Calculated properties

non-crystalline In-Zn oxide of metal composition In:Zn = 1:2, Zn atom (bonded to 4 O; 3.93 Å from the defect) at interstitial H (charge -1; as H on metal; nearest metals Zn at 1.7 Å, In at 2.0 Å, Zn at 2.7 Å, In at 2.8 Å and Zn at 2.9 Å) / r²SCAN (remark: such values missed their lab check; a learned potential made the glass; usually not the lowest form at this charge; includes a lasting rearrangement of the glass) / nuclear quadrupole coupling constant C_Q of ⁶⁷Zn 19.4 MHz / quadrupole asymmetry parameter η 0.49
diamond(111):H, neutral As atom on C's site, 0.88 nm² surface cell / r2SCAN+rVV10 (remark: a carrier lies partly on the slab's underside; includes a rearrangement of the surface) / average As–host bond length in the topmost atomic layer 1.89 Å
initially bare amorphous InGaZnO4, then modified (O replaced by 2 Br: 3.4 per nm²), recoil ejection of InBr from the surface, kick along the outward normal to the group InBr as a whole, which has 3 In-O and 2 In-Br bonds to the surface and whose In lies 1.86 Å below the highest atom, 1.16 nm² cell at 0 K, one trajectory after a recoil of 8.879 eV, the departing fragment being the kicked atoms with any ligands that hung on them, less any that have broken away / r2SCAN molecular dynamics (remark: a learned potential made the glass) / spin moment integrated in the departing fragment's atomic spheres at 197.04 fs 0.20 μ_B / spin moment integrated in the departing fragment's atomic spheres at 248.04 fs 0.35 μ_B / spin moment integrated in the departing fragment's atomic spheres at 305.03 fs 0.45 μ_B / spin moment integrated in the departing fragment's atomic spheres at 377.03 fs 0.47 μ_B / spin moment integrated in the departing fragment's atomic spheres at 440.03 fs 0.44 μ_B
fluorinated bixbyite Y2O3(111), with 3.1 bridging F per nm², C atom (in C5HF6O2; bonded to 3 F and C; C-F 1.33 to 1.38 Å, C-C 1.53 Å) of reacted hexafluoroacetylacetone (enol) (split into C5HF6O2 (on Y) and H (on O)), coverage 0.52 per nm² / r2SCAN ΔSCF on r2SCAN+rVV10 geometries (remark: not checked against measurements; other products may be lower) / initial-state part of the C 1s shift (relative to C bonded to 3 F and C in gaseous Hhfac, 1.32, 1.34, 1.35 and 1.54 Å from its heavy neighbours) 0.09 eV
hexagonal lanthanum sesquioxide, vanadium-for-lanthanum substitution, charge 0, spin 1, about C3v symmetry, nucleus: La with 7 O at 2.34 to 2.73 Å, 3.39 Å from the atom with the most spin, mean of 3 alike / HSE06 (remark: hardly checked against measurements for such a metal; the isotropic part lacks core polarization) / principal ¹³⁹La hyperfine coupling of smallest magnitude 11.4 MHz / intermediate-magnitude principal value of the ¹³⁹La hyperfine tensor 12.1 MHz / eigenvalue of the ¹³⁹La hyperfine interaction tensor with the largest absolute value 13.1 MHz
baddeleyite-type hafnium(IV) oxide, tungsten-for-hafnium substitution neighboring a silicon-for-hafnium substitution, lowest formation energy configuration for each q / HSE06 (remark: not checked against measurements) / ΔV_rel (q = +2, EF = EV) -6.9 Å^3 / relaxation volume (charge state +2, electron reservoir at the CBM) -6.8 Å^3 / strain derivative of the defect formation energy, dE_f/dε, for biaxial tension in the (001) plane, q = +2, EF at the VBM 206 meV/% / strain derivative of the defect formation energy under uniaxial tension along [100], charge state +2, Fermi level at the VBM 83 meV/%
beta-gallium sesquioxide in C2/m, magnesium-for-gallium substitution neighboring an iron-for-gallium substitution, lowest formation energy configuration for each q / r²SCAN (remark: not checked against measurements) / trap level Et − Ev (0/−) 1.01 eV / pressure coefficient of ε(0/-1) − EV 20 meV/GPa / linear pressure coefficient of E_CBM − ε(0/-1) 25 meV/GPa
tantalum heminitride in P-3m1, freestanding 0.65-nm-diameter nanowire oriented along the [0001] direction, 12 atoms per unit cell, composition Ta8N4 / RPBE on rescaled r2SCAN geometries (remark: another spin state competes) / largest local magnetic moment on any atom 0.12 μ_B / lowest site magnetic moment (largest moment taken as positive) -0.03 μ_B / signed sum of atomic magnetic moments in the 12-atom cell 0.24 μ_B
one H2S molecule on freestanding 1H-MoS2 monolayer with a one-ring vacancy cluster of three Mo and three S atomic columns / HSE06-D3(BJ) on r2SCAN+rVV10 geometries (remark: r2SCAN+rVV10 missed its lab check on the few such cases measured; the empty sheet may be in a higher spin state; one such state, which may not be the lowest) / energy of the dissociated, chemisorbed fragments relative to the free molecule -3.55 eV
gaseous PtF(acac)⁻, doublet, anion of: (acetylacetonato)fluoroplatinum / ωB97X-D3(BJ) / ZPE 3.102 eV
cyclo[CH2CH2CH2CH2CH2CH2CH2CH]* → cyclo[CH2CH2CH2CH2CH2CH2CHCH]* + H* on Rh(100) / rev-vdW-DF2 (remark: not checked against measurements) / reaction energy for separately adsorbed reactants and products -0.61 eV
V_O–2H complex near the Al2O3/Ga-terminated GaAs(001) interface, 0.1 Å into the amorphous Al2O3 from interface 1, the upper cation-terminated (001) face of GaAs against Al2O3 / HSE06 (remark: one site in one model) / net spin polarization N↑ − N↓ in charge state +1 1 μ_B / Hirshfeld spin population of the most spin-polarized atom, Ga, charge state +1 0.38 μ_B
SiO2 on Si0.5Ge0.5(001) strained to Si, Si dangling bond (backed by two Si and one Ge, a centre of the Pb family) near the interface, 0.9 Å into the Si0.5Ge0.5 from interface 1, total charge 0, reaction: Si• + NH3 → Si-NH2 + H / r2SCAN+rVV10 + transition-state theory with a kT/h prefactor (remark: one path at one site in one model; the bonds that change differ from those named; the released atom ends up bonded, not free; may include a change elsewhere in the stack; the products have a lower arrangement; not checked against measurements) / common logarithm of the zero-point-corrected back-reaction rate in s⁻¹ at 125 °C 7.0 / common logarithm of the zero-point-corrected back-reaction rate in s⁻¹ at 400 °C 9.6
non-crystalline Ga-Zn oxide of metal composition Ga:Zn = 1:2, Zn atom (bonded to 4 O at 1.86 to 2.15 Å), pristine structure from quench run 5 / r²SCAN (remark: such values missed their lab check; a learned potential made the glass) / nuclear quadrupole coupling constant C_Q of ⁶⁷Zn -35.9 MHz / quadrupole asymmetry parameter η 0.64
α-aluminum(III) oxide, tantalum-for-aluminum substitution, charge -1, spin 3/2, about C3 symmetry, nucleus: Al with 6 O at 1.84 to 2.01 Å, 3.51 Å from the atom with the most spin, mean of 3 alike / DD-PBE0 on HSE06 geometries / ²⁷Al quadrupolar coupling constant -6.96 MHz / net spin within the atom's Voronoi cell 0.005 electrons
bulk PdCl2 in Pnnm, etch reaction PdCl2(s) + CH3OH(g) → PdCl(OCH3)(g) + HCl(g) / HSE06-D3(BJ)//r2SCAN+rVV10 (remark: only r2SCAN+rVV10 has a lab check's verdict) / overall reaction energy per atom removed 3.61 eV
non-crystalline In-Ga oxide of metal composition In:Ga = 1:1, In atom (with a share of the trapped electrons; neighbours O at 2.12 and 2.22 Å; nearest metal Ga at 3.09 Å; 2.48 Å from the defect) at an O vacancy holding one H (charge -1; as H on metal; the missing O was bonded to 2 In and 1 Ga; nearest metals Ga at 1.9 Å, In at 2.3 Å, In at 2.5 Å, In at 3.6 Å and Ga at 3.7 Å) / LAK ΔSCF on r2SCAN geometries (remark: not checked against measurements; a learned potential made the glass; it may ionize in a larger cell; metals trap two of the electrons, and in HSE06 such forms are almost never as stable as charge +1; without the cell's charged background, about 0.2 eV higher per unit of positive charge) / In 3d BE shift vs. mean In BE of the defect-free film -0.90 eV
copper in Fm-3m, random distribution of Mg on the Cu sublattice, 5.8 defects per 100 lattice sites, static lattice, directionally averaged / LDA + Kubo-Greenwood on PBEsol geometries / ρ_res 3.3 μΩ·cm / concentration-normalised residual resistivity of the defects 0.57 μΩ cm per % of sites
zirconium(IV) silicate in I4_1/amd, phosphorus-for-silicon substitution neighboring a nitrogen-for-oxygen substitution, charge -1, spin 1/2, about C1 symmetry, nucleus: O with 1 Si at 1.61 Å and 2 Zr at 2.19 to 2.21 Å, 2.21 Å from the atom with the most spin / DD-PBE0 on HSE06 geometries (remark: this charge is never the stable one; the sign means little, as η is near 1) / oxygen-17 quadrupole coupling constant (QCC) -2.71 MHz
strontium difluoride in Fm-3m, cubic fluorite phase, [111] tensile loading, zero lateral and shear stresses / r²SCAN / lowest vibrational frequency of a small supercell strained 12.5% in tension (rigid translations removed, imaginary shown as negative) 0.59 THz
ZnEt2 adsorbed on clean RuO2(110), molecular adsorption, coverage 0.85 nm⁻² / rev-vdW-DF2 (remark: at best metastable, as a reacted form is lower in r2SCAN+rVV10) / shortest bond from adsorbate Zn to surface Ru 2.68 Å
2H-aluminium nitride, interstitial hydrogen neighboring a beryllium-for-aluminum substitution, charge 0, C3v symmetry, local vibrational mode: the only one, mainly a stretch of N-H / r²SCAN / Δω_harm (H→D at the defect) -963.8 cm⁻¹ / harmonic isotopic frequency ratio ω_H/ωD (D substituted for the H atom of the defect) 1.375 / isotopic shift in harmonic frequency on replacing ¹⁴N with ¹⁵N at a site 1.01 Å from the defect's H -6.6 cm⁻¹
bilayer of GaSe-type Ga2SSe (S-Ga-Ga-Se from the bottom) on PtSe2 in AbC BccB stacking, site order bottom to top, uppercase = anion, coherently strained layers / LDA (remark: not checked against measurements) / calculated VBM–CBM gap 1.22 eV
a vacancy of N at the 180° domain wall on (11-20) in wurtzite GaN, the armchair inversion boundary, charge +1, one defect per 114 Å² of wall, wall moving held flat / HSE06 on r2SCAN+rVV10 geometries (remark: not checked against measurements; uncorrected for its images' field, which can attract the wall) / barrier to the wall stepping through the defect in the more favourable direction 1.993 eV / Ea for the wall step through the defect, harder direction 1.993 eV / ΔE_barrier for the DW to pass the defect, overall, easier direction 2.544 eV / overall energy barrier for the domain wall to pass the defect, harder direction 2.544 eV